Calculated properties

triclinic Ca2SrSi3O9 (P-1, No. 2)
functional: r2SCAN
elastic constant (C24): 9.0 GPa
elastic constant (C25): -3.0 GPa
elastic constant (C26): -8.3 GPa
elastic constant (C34): 12.3 GPa
elastic constant (C35): 2.2 GPa
elastic constant (C36): -1.9 GPa